Computed values

Compound  Symmetry  System  Method  Result
MnScO3  P63cm  -  r2SCAN, by a search for non-collinear orders  net magnetisation with non-collinear spins allowed 0.00 μB per formula unit
K<sub>2</sub>NaAlAs<sub>2</sub>  Ibam  -  DD-r2SCANH with spin-orbit coupling  difference between the lowest direct and fundamental band gaps (E<sub>dir</sub> − E<sub>g</sub>) in DD-r2SCANH 0.15 eV
NaCaLaF6  P3  -  DFT-HSE06  atomic volume 13.5 Å³ per atom
CoTiO<sub>2</sub>(OH)<sub>3</sub>  P1  no spin  r2SCAN+rVV10  calculated density 3.69 g/cc; E<sub>coh</sub> 4.91 eV atom⁻¹
Ta<sub>4</sub>NiB<sub>4</sub>H  Immm  -  DFT-r2SCAN  formation energy -0.69 eV atom⁻¹
Mg<sub>2</sub>PtSi  P6<sub>3</sub>/mmc  -  DFT-PBE  calculated density 6.34 g/cc; formation energy with respect to competing phases 169 meV atom⁻¹; E<sub>coh</sub> 3.72 eV atom⁻¹; electronic density of states at the Fermi level N(E<sub>F</sub>) 0.35 per eV per atom
CaSc<sub>2</sub>HfO<sub>6</sub>  R3  -  DFT-r2SCAN  atomic volume 12.4 Å³ per atom
Li<sub>3</sub>Ni<sub>4</sub>Zn<sub>4</sub>Ga<sub>5</sub>  P-43m  -  DFT-r2SCAN  atomic volume 12.6 Å³ per atom